Simulation summary

According to r²SCAN+rVV10 on rescaled r²SCAN geometries, the point defect F_{i} in RuTi [No. 221] (ground-state configuration, F adjacent to 2 Ru and 4 Ti, for HF reacting to give dissolved F and free H2) (remark: not checked against measurements) has a solution energy (without zero-point energy) of 3.42 eV and a solution energy (with zero-point energy from r2SCAN) of 3.36 eV.
At the transition-state theory on HSE06-D3(BJ)//r²SCAN+rVV10 with a CCSD(T) cluster correction level, the reaction Si-H* + AlMe3 → Si-AlMe2* + CH4 (ligand exchange on a hydrogen-ended surface) on hydrogen-terminated Si(110) surface with one H atom bonded to each topmost Si (lateral cell size 1.25 nm²) (remark: not checked against measurements) shows a log10 of the rate of crossing the barrier in s⁻¹ (from the gas at 1 Torr, per free site, 100 °C) of -13.1, a log10 of the rate of crossing the barrier in s⁻¹ (from the gas at 1 Torr, per free site, 200 °C) of -10.3, a log10 of the rate of crossing the barrier in s⁻¹ (from the gas at 1 Torr, per free site, 300 °C) of -8.5, a log10 of the rate of crossing the barrier in s⁻¹ (from the gas at 1 Torr, per free site, 400 °C) of -7.1, a log10 of the rate constant of crossing the barrier in s⁻¹ (from the adsorbed state, 100 °C) of -6.2 and a log10 of the rate constant of crossing the barrier in s⁻¹ (from the adsorbed state, 200 °C) of -2.2.
According to r²SCAN+rVV10, a shorted capacitor of polar (Pca21) Hf0.5Zr0.5O2 (111) between Pt(111) electrodes (6 cation planes thick, ordered alloy, fcc Pt strained to fit the film, abrupt single-domain model, polarization counted from cubic fluorite, with 1/2 O added and 1/2 H added for each outermost cation at its top interface, at the bottom electrode) (remark: this method missed its lab check; an electrode reconstructed; includes any change in the interface's bonding) has a change in the electron barrier on polarization switching (pointing away from the electrode minus toward it) of 0.14 eV and an effective screening length of 0.021 Å.
According to ωB97M-V//ωB97X-D3(BJ), the gas-phase dissociation AsH(NEtMe)2⁻ → AsH(NEtMe)⁻ + NEtMe (remark: not checked against measurements; the ion is at best metastable) has a dissociation energy at 0 K of 0.77 eV.
At the LDA on r²SCAN+rVV10 geometries level, the short-circuited TiN(111)/Pca2_1-Hf0.5Zr0.5O2(001)/TiN(111) heterostructure with each electrode terminated by its Ti plane (8 cation planes thick, ordered alloy, rock-salt TiN strained to fit the film, single domain, polarization counted from cubic fluorite, with Ge in place of all the outermost cations at its top interface, at the top electrode) (remark: the same calculation in r2SCAN+rVV10 missed its lab check; an interface reacted; includes any change in the interface's bonding) shows a change in the electron barrier on polarization switching (pointing away from the electrode minus toward it) of 0.58 eV.
At the LDA on r²SCAN+rVV10 geometries level, a shorted capacitor of polar (Pca21) Hf0.5Zr0.5O2 (001) between Mo(110) electrodes (8 cation planes thick, ordered alloy, bcc Mo strained to fit the film, abrupt single-domain model, polarization counted from cubic fluorite, polarized from bottom to top, with one added H atom between cation planes 1 and 2 from the bottom, one per 79 Å², neutral cell) (remark: not checked against measurements) shows a formation energy of the added H (relative to H2 at 0 K, uncorrected) of 0.48 eV.
At the r²SCAN level, interstitial H in amorphous In-Sn oxide (In:Sn = 5:1) (charge -1, as a hydroxyl whose O is bonded to In at 2.24 Å, Sn at 2.27 Å, In at 2.28 Å, with the next O 2.42 Å from H) (remark: a learned potential made the glass; this method's wavenumbers just missed their lab check) shows a harmonic O-H stretch wavenumber of 3710 cm-1, a O-H bond length of 0.968 Å and a Bader charge of H of 0.59 e.
According to HSE06 on r²SCAN+rVV10 geometries, Ga+Y co-substituted AlN in the zinc blende structure (cation site fractions: Ga 8.33%, Y 8.33%) (zero pressure, one Al40Ga4Y4N48 SQS) (remark: not checked against measurements) has a highest filled level relative to the wurtzite phase's (aligned at the anions) of -0.20 eV and a lowest empty level relative to the wurtzite phase's (aligned at the anions) of -0.61 eV.
According to ωB97M-V//ωB97X-D3(BJ), the reactant complex (RC) of the protolysis IrCl3(g) + H2O2(g) → Ir(OOH)Cl2(g) + HCl(g) (spin multiplicity 3) (remark: not checked against measurements; strong spin-orbit coupling is left out) has an enthalpy at 298 K relative to the separated reactants of -111.5 kJ/mol.
At the r²SCAN molecular dynamics level, the In primary knock-on atom (PKA) in InP (indium monophosphide) [No. 216] ([0.27 -0.77 1] knock-on in a 144-atom cell at 0 K, 4-fold coordinated by P, launched 48° from the vector to a bonded neighbour, initial line of flight passing 1.0 Å from the In atom 4.0 Å ahead) (remark: not checked against measurements) shows an energy stored in the relaxed damage (after a recoil of 15.7 eV) of 5.48 eV and an energy stored in the relaxed damage (after a recoil of 17.2 eV) of 5.48 eV.
At the RPBE//rev-vdW-DF2 level, NiCl on Al/Ni-terminated NiAl(110) at an initial Al adatom coverage of 12.8 × 10¹⁴ cm⁻² (lateral cell area: 0.94 nm²) (remark: the same calculation in rev-vdW-DF2 missed its lab check on clean surfaces) shows a formation energy (against Ni(s), HCl(g) and H2(g)) of -1.47 eV and a change in adsorption energy from the clean surface (positive if weaker) of -1.25 eV.
According to r²SCAN, diffusion of the interstitial F along the Σ7 (321)[-111] symmetric tilt grain boundary in CsCl-type RuAl (remark: not checked against measurements; some host atoms leave their sites in the lowest form) has a segregation energy from the same defect in bulk RuAl (negative if bound) of -2.17 eV.
At the PBE0-D3(BJ) on r²SCAN+rVV10 geometries level, the reaction Ta-O + HBr → Ta-Br + H-O of one molecule with one Ta-O bond in Ta2O5 in the amorphous state (3 typical bonds, averaged) (remark: the same calculation in r2SCAN+rVV10 missed its lab check on reaction energies; a learned potential made the glass; the search is unsure in glasses with a metal; many such bonds gave no path; at some sites the attacked bond doesn't fully break; at some sites the search may have missed a lower form; at some sites it includes a lasting rearrangement of the glass) shows a reaction energy (from the free gas and the empty glass, negative if favourable) of 1.68 eV.
According to r²SCAN, Se on As's site next to a vacancy of As in zinc-blende GaAs [F-43m] (net spin 1 μB at charge +1 and 0 μB at charge 0) (remark: one charge is never the lowest (negative U); this method missed its lab check) has a transition level above valence band (+1/0) of 0.19 eV and a transition level below conduction band (+1/0) of 0.77 eV.
According to HSE06 ΔSCF on r²SCAN+rVV10 geometries, a Ru atom (bonded to 7 C, and to N and Si of the surface) of intact adsorbed RuCp2 on pristine (0001) facet of β-phase Si3N4 (surface concentration Γ = 0.67 nm⁻²) (remark: its lab check passed, but had no case like this; the surface is metastable, as it has a lower form; partly dissociated, with a bond stretched by over 18%; its calibration, in a metal, may not carry over; less sure, as electrons probably drifted into a level that the hole pulls down; less sure for a transition metal in a compound) has a core-level Ru 3d5/2 binding energy (from the vacuum level of the adsorbate-free surface, calibrated to one measured line) of 286.71 eV.
According to r²SCAN, I on P's site in InAlP2 [P-4m2] has a Bader charge of the I atom (defect charge +2) of -0.66 e and a Bader charge of the I atom (defect charge 0) of -0.72 e.